Simulation summary

Calculations on Zr (space group R-3m) with r2SCAN meta-GGA yield an average Bader charge of Zr of 0.02 e. With r2SCAN meta-GGA, we obtain for Sr5B3O9F (space group Pnma, No. 62) an average Bader charge of Sr of 1.65 e, an average Bader charge of B of 2.38 e, an average Bader charge of O of -1.61 e and an average Bader charge of F of -0.86 e. With r2SCAN meta-GGA, we obtain for MnPt9Ga2 intermetallic (space group P4/mmm, No. 123) an average Bader charge of Mn of 1.13 e, an average Bader charge of Pt of -0.35 e and an average Bader charge of Ga of 1.00 e. With r2SCAN+U, we obtain for Na3Cr(CO3)(PO4) (space group P21/m) an average Bader charge of Na of 0.89 e, an average Bader charge of Cr of 1.51 e, an average Bader charge of C of 2.34 e, an average Bader charge of P of 3.86 e and an average Bader charge of O of -1.48 e. With r2SCAN meta-GGA, we obtain for Th9PaO20 (thorium protactinium oxide) (space group P-1, No. 2) an average Bader charge of Th of 2.77 e, an average Bader charge of Pa of 2.72 e and an average Bader charge of O of -1.38 e. With r2SCAN meta-GGA, we obtain for K2LiCrH6 (potassium lithium chromium hydride) (space group P-3m1, No. 164) an average Bader charge of K of 0.83 e, an average Bader charge of Li of 0.87 e, an average Bader charge of Cr of 1.20 e and an average Bader charge of H of -0.62 e. Calculations on Mg30AlTiO32 (magnesium aluminum titanium oxide) (space group P4/mmm, No. 123) with r2SCAN+U yield an average Bader charge of Mg of 1.74 e, an average Bader charge of Al of 2.58 e, an average Bader charge of Ti of 0.93 e and an average Bader charge of O of -1.74 e. Calculations on Bi7Sb5 (bismuth antimonide) (space group Cm, No. 8) with r2SCAN+rVV10 yield an average Bader charge of Bi of 0.17 e and an average Bader charge of Sb of -0.23 e. Calculations on Y2GeO5 (space group Pnma, No. 62) with r2SCAN meta-GGA yield an average Bader charge of Y of 2.27 e, an average Bader charge of Ge of 2.49 e and an average Bader charge of O of -1.40 e. With r2SCAN+U, we obtain for Cu3Co9O16 (copper cobalt oxide) (space group Cm, No. 8) an average Bader charge of Cu of 1.27 e, an average Bader charge of Co of 1.49 e and an average Bader charge of O of -1.08 e. Calculations on AuVI6 (gold vanadium iodide) (space group C2/m, No. 12) with r2SCAN+U+rVV10 yield an average Bader charge of Au of 0.16 e, an average Bader charge of V of 1.40 e and an average Bader charge of I of -0.26 e. With r2SCAN meta-GGA, we obtain for Zr2Co3Ga5 intermetallic (space group Ibam, No. 72) an average Bader charge of Zr of 1.57 e, an average Bader charge of Co of -0.61 e and an average Bader charge of Ga of -0.27 e. With r2SCAN+rVV10, we obtain for C11H14Ag2I3NS2 (space group P-1) an average Bader charge of Ag of 0.32 e, an average Bader charge of C of 0.04 e, an average Bader charge of N of -1.31 e, an average Bader charge of H of 0.06 e, an average Bader charge of S of 0.37 e and an average Bader charge of I of -0.45 e. With r2SCAN+rVV10, we obtain for CaMg2Br6 (calcium magnesium bromide) (space group C2/m, No. 12) an average Bader charge of Ca of 1.54 e, an average Bader charge of Mg of 1.71 e and an average Bader charge of Br of -0.83 e. With r2SCAN meta-GGA, we obtain for Zr4Pd3Pt intermetallic (space group Pm, No. 6) an average Bader charge of Zr of 1.65 e, an average Bader charge of Pd of -1.53 e and an average Bader charge of Pt of -2.00 e. Calculations on Ba4CaSn3O12 (barium calcium tin oxide) (space group Im-3m, No. 229) with r2SCAN meta-GGA yield an average Bader charge of Ba of 1.60 e, an average Bader charge of Ca of 1.56 e, an average Bader charge of Sn of 2.55 e and an average Bader charge of O of -1.30 e. Calculations on RbAuH4 (rubidium gold hydride) (space group C2/c, No. 15) with r2SCAN meta-GGA yield an average Bader charge of Rb of 0.85 e, an average Bader charge of Au of 0.08 e and an average Bader charge of H of -0.23 e. Calculations on BaSrSb (space group F-43m) with r2SCAN+rVV10 yield an average Bader charge of Ba of 1.09 e, an average Bader charge of Sr of 1.28 e and an average Bader charge of Sb of -2.37 e. Calculations on rock-salt CaTe (space group Fm-3m, No. 225) with r2SCAN+rVV10 yield an average Bader charge of Ca of 1.48 e and an average Bader charge of Te of -1.48 e. Calculations on Rb3Hg2NiCl9 (rubidium mercury nickel chloride) (space group P-3m1, No. 164) with r2SCAN+U+rVV10 yield an average Bader charge of Rb of 0.89 e, an average Bader charge of Hg of 0.97 e, an average Bader charge of Ni of 1.18 e and an average Bader charge of Cl of -0.64 e. Calculations on PbHoInBr6 (lead holmium indium bromide) (space group P-31c, No. 163) with r2SCAN+rVV10 yield an average Bader charge of Pb of 1.21 e, an average Bader charge of Ho of 2.02 e, an average Bader charge of In of 0.78 e and an average Bader charge of Br of -0.67 e. Calculations on Cu8Ag (space group I4/mmm) with r2SCAN meta-GGA yield an average Bader charge of Cu of 0.01 e and an average Bader charge of Ag of -0.09 e. With r2SCAN meta-GGA, we obtain for Ca2GaTcO6 (space group P21/c) an average Bader charge of Ca of 1.60 e, an average Bader charge of Ga of 2.02 e, an average Bader charge of Tc of 2.31 e and an average Bader charge of O of -1.26 e. Calculations on TiNbInC (space group P-6m2) with r2SCAN meta-GGA yield an average Bader charge of Ti of 1.49 e, an average Bader charge of Nb of 1.16 e, an average Bader charge of In of -0.67 e and an average Bader charge of C of -1.99 e. With r2SCAN meta-GGA, we obtain for MgTaNbO6 (magnesium tantalum niobium oxide) (space group P-31c, No. 163) an average Bader charge of Mg of 1.79 e, an average Bader charge of Ta of 2.99 e, an average Bader charge of Nb of 2.86 e and an average Bader charge of O of -1.27 e. Calculations on YAlSe3 (yttrium aluminum selenide) (space group Ama2, No. 40) with r2SCAN+rVV10 yield an average Bader charge of Y of 1.98 e, an average Bader charge of Al of 2.22 e and an average Bader charge of Se of -1.40 e. Calculations on AcGeSbO6 (space group P-31c, No. 163) with r2SCAN meta-GGA yield an average Bader charge of Ac of 2.43 e, an average Bader charge of Ge of 2.53 e, an average Bader charge of Sb of 3.05 e and an average Bader charge of O of -1.34 e. Calculations on Ba4Sr4Ca5 (space group I4/m) with r2SCAN meta-GGA yield an average Bader charge of Ba of 0.44 e and an average Bader charge of Ca of -0.45 e. Calculations on Sc3AuC (scandium gold carbide) (space group Pm-3m, No. 221) with r2SCAN meta-GGA yield an average Bader charge of Sc of 1.62 e, an average Bader charge of Au of -2.53 e and an average Bader charge of C of -2.32 e. With r2SCAN meta-GGA, we obtain for La2Mg3Ni2Al intermetallic (space group Cm, No. 8) an average Bader charge of La of 1.06 e, an average Bader charge of Mg of 1.15 e, an average Bader charge of Ni of -2.60 e and an average Bader charge of Al of -0.12 e. Calculations on Ti8MoSb2 (titanium molybdenum antimonide) (space group Immm, No. 71) with r2SCAN meta-GGA yield an average Bader charge of Ti of 0.75 e, an average Bader charge of Mo of -2.18 e and an average Bader charge of Sb of -1.89 e. With r2SCAN meta-GGA, we obtain for Sr2RhGa7 (space group P-4m2) an average Bader charge of Sr of 1.37 e, an average Bader charge of Rh of -0.88 e and an average Bader charge of Ga of -0.26 e.